Compound	Space group	Case	Method	Remark	Result
bare Al(111)	-	band of the bend of CH bonded to two C (the 5th highest in wavenumber of 6 such; 3 modes per cell) at the reacting site after the step RuCp2 → Ru(C5H5)* + C5H5*, 1.1 nm² cell	r²SCAN+rVV10	such values missed their lab check in r2SCAN+rVV10; the product may have lower forms	minimum harmonic wavenumber among the band's modes 838 cm⁻¹; highest harmonic normal-mode frequency within the band 877 cm⁻¹
a-In-Ga-O (cation ratio In:Ga = 1:2)	-	O atom (of a hydroxyl; neighbours Ga at 1.87 Å (which has 4 O), Ga at 1.96 Å (6 O); H at 0.976 Å; 0.98 Å from the defect) at interstitial H (charge +1; as a hydroxyl; nearest metals Ga at 2.4 Å, Ga at 2.5 Å, In at 3.0 Å, Ga at 3.2 Å and Ga at 3.3 Å)	LAK ΔSCF on r²SCAN geometries	a learned potential made the glass; includes a lasting rearrangement of the glass; without the cell's charged background, about 0.2 eV higher per unit of positive charge	O 1s chemical shift in binding energy, referenced to the average of all O sites in the defect-free film 1.67 eV
silyl-transfer reaction MoO2F2 + Si2Cl6 → MoO2(SiCl3)F + SiCl3F in the gas phase	-	-	ωB97M-V//ωB97X-D3(BJ)	not checked against measurements	enthalpy of activation at 298 K (singlet pathway, from separated reactants) 187.5 kJ mol⁻¹
fluorinated monoclinic HfO2(-111), with 18.3 F per nm², then modified (O replaced by 2 F: 2.3 per nm²)	-	recoil ejection of HfF4 from the surface, single trajectory, E_recoil = 10.42 eV, whole-group kick of HfF4 (shared ligands counted) outward along the normal, 3 Hf-F + 2 F-Hf anchoring bonds, Hf depth 1.52 Å below the highest atom, 1.31 nm² cell at 0 K	r²SCAN molecular dynamics	may be off, as the trajectory didn't conserve energy well	upward displacement of the HfF4 after 20.04 fs 0.55 Å; upward displacement of the HfF4 after 41.04 fs 1.04 Å; upward displacement of the HfF4 after 65.04 fs 1.52 Å; upward displacement of the HfF4 after 98.04 fs 2.04 Å; upward displacement of the HfF4 after 142.74 fs 2.52 Å; upward displacement of the HfF4 after 211.75 fs 3.00 Å
decomposition of H2O* to OH* + H* on the (321) surface of molybdenum precovered with ethylbenzene at 1.2 molecules per square nanometer	-	1.67 nm² cell, PhEt: ethylbenzene	optB88-vdW//rev-vdW-DF2	the same calculation in rev-vdW-DF2 missed its lab check on clean surfaces' barriers; the clean surface's cell may differ in width	change in apparent activation energy relative to the clean surface, both measured from the gas phase 0.06 eV
single Co adatom on θ-TaN(0001), with a full layer of NH in the places of the next N	-	-	RPBE	the same calculation in r2SCAN+rVV10 missed its lab check on barriers; an idealized termination	Ed (hopping, easiest direction) 0.914 eV
initial complex of Ti(C2H5)Cl3 with Zn(C2H5)2 on the gas-phase ligand-exchange pathway to Ti(C2H5)2Cl2 + Zn(C2H5)Cl	-	total electron spin 0	r²SCAN-D4//ωB97X-D3(BJ)	not checked against measurements	298 K enthalpy referenced to the isolated reactants -4.3 kJ mol⁻¹
MoP (molybdenum phosphide)	P-6m2, #187	freestanding nanowire (growth direction [10-10], diameter 1.66 nm), 84 atoms/cell, cell formula Mo42P42, 300 K, I ∥ wire axis	RPBE on rescaled r²SCAN geometries	not checked against measurements; functionals differ widely on its moments	G_ball 4.91 G₀; specific ballistic conductance Gb/A 0.174 ×10¹⁵ S/m²; area-normalized ballistic conductance relative to bulk 0.291; electrical conductivity normalized to the bulk value for the same constant relaxation time 0.0457; G↑/(G↑ + G↓) in the ballistic limit (↑ = majority spin) 51 %
non-crystalline In–Ga–Zn oxide with [In]:[Ga]:[Zn] = 3:2:1	-	O atom (of a hydroxyl; neighbours In at 2.17 Å (which has 6 O), In at 2.19 Å (6 O), In at 2.34 Å (5 O); H at 0.992 Å; 0.99 Å from the defect) at interstitial H (charge -1; as a hydroxyl; nearest metals In at 2.5 Å, In at 2.6 Å, Ga at 2.6 Å, In at 2.6 Å and In at 2.8 Å)	r²SCAN	not checked against measurements; a learned potential made the glass; it may ionize in a larger cell; metals trap two of the electrons, and in HSE06 such forms are almost never as stable as charge +1; without the cell's charged background, about 0.2 eV higher per unit of positive charge; with the core hole its sign may differ	O 1s binding energy shift without final-state effects, relative to the O average in the defect-free film 0.63 eV; initial-state ΔBE(O 1s) vs. the same atom without the defect 0.67 eV
a-Ga-Zn-O (cation ratio Ga:Zn = 2:1)	-	O atom (bonded to 2 Ga and 1 Zn; to 2 Ga and 2 Zn without the defect; 2.68 Å from the defect) at an O vacancy holding one H (charge +1; as H on metal; the missing O was bonded to 2 Ga and 2 Zn; nearest metals Ga at 2.2 Å, Zn at 2.4 Å, Ga at 2.4 Å, Zn at 2.6 Å and Ga at 3.5 Å)	HSE06 on r²SCAN geometries	such values missed their lab check; a learned potential made the glass	C_Q (e²qQ/h) of ¹⁷O 5.23 MHz
gas-phase dissociative ionization e⁻ + CoCp(chd) → CoCp⁺ + chd + 2 e⁻	-	chd: 1,3-cyclohexadiene	r²SCAN-D4//ωB97X-D3(BJ)	not checked against measurements; the double hybrid and the other functionals disagree	thermochemical threshold Eth(0 K) 9.94 eV
reaction Rh(MeCp)(chd)* → Rh(cyclo[CH2CHCHCHCHCH])(MeCp)* + H* on Rh(211) precovered with 1.7 (MeCp) per nm²	-	1.78 nm² cell, chd: 1,3-cyclohexadiene	optB88-vdW//rev-vdW-DF2	the same calculation in rev-vdW-DF2 missed its lab check on clean surfaces' barriers; the layer has a lower arrangement that the search missed; the barrier may be too high, as the path starts above the reactants' lowest state; the saddle has no imaginary mode on a rigid slab; DFT didn't follow the whole path; the clean surface's value is doubtful	change in apparent activation energy relative to the clean surface, both measured from the gas phase 1.51 eV
S diffusion along the coincidence interface of Ir(111) with Al-terminated α-Al2O3(0001)	-	periodic interface cell with 3:1 surface cells, 30° between the lattices, Al2O3 strain -1.1% × -1.1%	RPBE	the same calculation in r2SCAN missed its lab check; an idealized interface; the cell's two interfaces act on each other across the thin layer	E_segr vs the solute in its ground-state site in bulk Ir (<0 = bound) -1.40 eV
Be at the coincidence interface between Cu(111) and bcc Ta(110)	-	areal solute density 1/0.78 nm⁻², commensurate 14:10 surface cells, θ = 10.2°, ε(Ta) = 3.1%, -2.7%	GGA-PBEsol	the same calculation in r2SCAN missed its lab check; an idealized interface, with no sites tried inside the Ta; the conductor would break within itself first	Rice-Wang ΔW_sep per solute, solute retained on the cleaved Ta surface (< 0 embrittling) 0.97 eV
decomposition of C2H6* into C2H5* and H* over Si/Ti-terminated TiSi2(131) in the C54 phase (lattice constants ordered a < b < c)	-	-	r²SCAN+rVV10//rev-vdW-DF2	the same calculation in rev-vdW-DF2 missed its lab check; the barrier may be too low, as DFT didn't follow the whole path	intrinsic activation energy of the surface step, from the adsorbed reactant 0.93 eV; transition-state energy referenced to the vapor-phase reactant 0.28 eV
aqueous [MoO(C6H5O7)(H2O)2] complex	-	distorted octahedral, doublet, ligand bound by 1 alcohol O and 2 carboxyl O, protonated at carboxyl O; ligand, in any protonation state: citrate	B3LYP-D4/C-PCM with no outer waters	-	r(Mo–O), ligand alcohol 1.903 Å; shortest Mo–O bond distance to the ligand's carboxyl O 2.014 Å; d_max(Mo–O_carboxyl) 2.168 Å; length of the terminal Mo–oxo bond 1.685 Å; shortest Mo–O(aqua) bond length 2.148 Å; longest Mo–water bond distance 2.181 Å
MgO	Fm-3m	Ag on Mg's site, charge -1, atom: Mg with 6 O at 1.95 to 2.12 Å, 4.3 Å from the defect	r²SCAN ΔSCF	such values missed their lab check, which had only other elements; the frozen core may make Mg's shifts 10 to 20% too large	change in magnesium 2p binding energy from its perfect-crystal value -0.68 eV; initial-state term of ΔEB(Mg 2p) (defective minus perfect crystal) -0.61 eV; screening contribution to the Mg 2p binding-energy shift with respect to the pristine crystal -0.07 eV
GaN (gallium nitride)	P6_3mc, #186	Ca substituting for Ga at a mixed (a+c) threading dislocation, Burgers vector b = 1/3⟨11-23⟩, ξ ∥ [0001], glide plane (1-100), most stable core structure found, defect spacing of 10.4 Å along the dislocation line	HSE06 on r²SCAN geometries	not checked against measurements	equilibrium charge state q at the dislocation core for EF = E_VBM + Eg/2 -1 e; stable q (bulk site, EF − EV = Eg/2) -1 e; ε(+1/0) − E_VBM,bulk at the core 1.06 eV; ε(0/-1) − E_VBM,bulk at the core 1.44 eV; bulk defect level (+1/0) above Ev 0.03 eV; bulk defect level (0/-1) above Ev 0.25 eV
interstitial H in amorphous Sn-Zn-O with an Sn/Zn atomic ratio of 1/1	-	charge state -1, present as –OH, cation shell of O: Sn (2.06 Å), Zn (2.11 Å), Sn (2.51 Å), second O neighbor of H at 2.48 Å	r²SCAN	a learned potential made the glass; this method's wavenumbers just missed their lab check	harmonic vibrational frequency of the O-H stretch 3497 cm⁻¹; d_O-H 0.973 Å; QB(H) 0.54 e
β-Ga2O3(010) slab in vacuum (10 cation layers, bulk space group C2/m)	-	hkl in the 12.2 × 3.0 × 5.8 Å cell setting, 2 H2O/69 Å² adsorbed on each face	r²SCAN+rVV10	not checked against measurements; sensitive to the arrangement of H	effective coordination number (ECN) in cation layer 1, counting from the face with higher E_vac 3.9; effective coordination number (ECN) in cation layer 2, counting from the face with higher E_vac 4.4; effective coordination number (ECN) in cation layer 3, counting from the face with higher E_vac 4.9; effective coordination number (ECN) in cation layer 4, counting from the face with higher E_vac 4.9; effective coordination number (ECN) in cation layer 5, counting from the face with higher E_vac 4.9; effective coordination number (ECN) in cation layer 6, counting from the face with higher E_vac 4.9
a-In-Zn-O (cation ratio In:Zn = 1:2)	-	O atom (bonded to 3 In and 1 Zn; 2.95 Å from the defect) at interstitial H (charge -1; as a hydroxyl; nearest metals Zn at 2.3 Å, Zn at 2.5 Å, In at 2.6 Å, In at 2.6 Å and In at 2.8 Å)	HSE06 on r²SCAN geometries	such values missed their lab check; a learned potential made the glass; it may ionize in a larger cell; metals trap two of the electrons, and in HSE06 such forms are almost never as stable as charge +1; includes a lasting rearrangement of the glass	C_Q (e²qQ/h) of ¹⁷O 1.61 MHz
a-TiSi2O6	-	one triplet O2 molecule, at one cell's bottleneck, in a ring of 1 Ti, 7 Si and 8 O atoms, centred 1.69 Å from the nearest atom of the undisturbed glass, closest contact O to O 2.51 Å	rev-vdW-DF2 on r²SCAN+rVV10 geometries	not checked against measurements; a learned potential made the glass; the search can miss sites where the gas takes an electron or reacts	activation energy for permeation, from the gas phase to the top of the easiest path through the glass 0.83 eV; migration energy Em (deepest site to the peak of the lowest-barrier path across the glass) 1.14 eV
MoS2 in the monolayer limit	-	one impact of a neutral 5 eV O atom, at normal incidence, aiming point 0.1 Å from the highest-lying Mo atom, impact line 1.77 Å from a top S and 1.80 Å from another top S, slab temperature 0 K, depths taken below the host's highest atom, negative above it	r²SCAN molecular dynamics	the total energy wasn't well conserved; one trajectory, not a mean	kinetic energy of the substrate at t = 73.6 fs 2.22 eV; kinetic energy of the substrate at t = 94.7 fs 2.01 eV; kinetic energy of the substrate at t = 220 fs 4.64 eV; kinetic energy of the substrate at t = 303 fs 2.91 eV; kinetic energy of the substrate at t = 410.3 fs 2.19 eV; kinetic energy of the substrate at t = 564.8 fs 3.49 eV
monoclinic P21/c ZrO2	-	-2% biaxial strain relative to the polar phase's (011) plane, lowest-energy orientation for this phase	r²SCAN+rVV10	not checked against measurements	relative energy with respect to the ferroelectric Pca2_1 film -31.6 meV per formula unit
α-cristobalite SiO2 (101) slab, NH2 coverage 4.9 nm⁻²	-	etch step (*O)SiF3 + HCl(g) → *OH + SiClF3(g) (HCl breaking the last Si-O back bond; once the site has reacted with 2 HF), 1.63 nm² surface cell	transition-state theory on HSE06-D3(BJ)//r²SCAN+rVV10 with a ωB97M-V cluster correction	r2SCAN+rVV10 missed its lab check on barriers; a higher saddle may lie on the way; a proton is already shared or passed in the adsorbed state; the surface is metastable, as it has a lower form	log10 of the rate constant in s⁻¹ for passage from the adsorbed state through the TS at 25 °C -16.8; log10 of the rate constant in s⁻¹ for passage from the adsorbed state through the TS at 250 °C -4.0; log10 of the rate constant in s⁻¹ for passage from the adsorbed state through the TS at 600 °C 2.8
interstitial O in amorphous In-Ga oxide (In:Ga = 2:1)	-	-	HISS	a learned potential made the glass; not checked against measurements; it may sooner change its charge at some sites; a lower hop is often missed	standard deviation over sites of the lowest single-hop barrier (charge -2, the spare oxide ion moves on) 0.40 eV
theta-aluminum oxide	-	Mg_Al-Mg_Al complex, charge 0, spin 1, on the Al site with 6 O at a mean 1.93 Å and the Al site with 6 O at a mean 1.93 Å, about Ci symmetry, nucleus: Mg with 6 O at 1.96 to 2.13 Å, part of the defect, 2.13 Å from the atom with the most spin, mean of 2 alike	DD-PBE0 on HSE06 geometries	-	Voronoi spin population of the atom -0.004 electrons
a-In-Ga-O (cation ratio In:Ga = 3:1)	-	O atom (bonded to 3 In and 1 Ga; 2.46 Å from the defect) at an O vacancy (charge 0; the missing O was bonded to 2 In and 2 Ga; nearest metals Ga at 1.5 Å, Ga at 1.7 Å, In at 2.5 Å, In at 2.7 Å and In at 3.6 Å)	r²SCAN	not checked against measurements; a learned potential made the glass; with the core hole its sign may differ	O 1s binding energy shift without final-state effects, relative to the O average in the defect-free film 0.32 eV; initial-state ΔBE(O 1s) vs. the same atom without the defect -0.02 eV
rhombohedral BTO	-	P_O defect	r²SCAN with HSE06 band edges	the host's gap is unsure; this method missed its lab check	(3+/-) level relative to the valence band maximum 2.69 eV; (3+/-) level's depth below the conduction band minimum 1.27 eV
amorphous In2O3	-	In atom (bonded to 5 O; 2.22 Å from the defect) at an O vacancy (charge +2; the missing O was bonded to 3 In; nearest metals In at 2.2 Å, In at 2.3 Å, In at 2.4 Å, In at 3.1 Å and In at 3.2 Å)	HSE06 on r²SCAN geometries	such values missed their lab check, which had only other elements; a learned potential made the glass	quadrupole coupling constant C_Q of ¹¹⁵In -194 MHz
SiH3CH3* → SiH2CH3* + H* on Si-terminated CoSi2(111) with 16.1 Si/nm² preadsorbed	-	surface cell area 1.12 nm²	harmonic transition-state theory on optB88-vdW//rev-vdW-DF2	the same calculation in rev-vdW-DF2 missed its lab check on clean surfaces' barriers	log10 of the forward rate constant in s⁻¹ at 200 °C 5.2; log10 of the forward rate constant in s⁻¹ at 300 °C 6.3; log10 of the forward rate constant in s⁻¹ at 400 °C 7.1; log10 of the reverse reaction rate per site in s⁻¹ at unit coverages and 300 °C -0.5; log10 of the reactive sticking coefficient at 300 °C -5.7
bare TiN(100) surface with no adsorbates	-	band of the rock of CH3 bonded to Si (the 3rd highest in wavenumber of 3 such; one mode per cell) at the reacting site after the step SiMe3Cl → SiMe3* + Cl*, cell area 1.2 nm²	GGA-PBEsol	such values missed their lab check in r2SCAN+rVV10; the product may have lower forms	harmonic wavenumber 664 cm⁻¹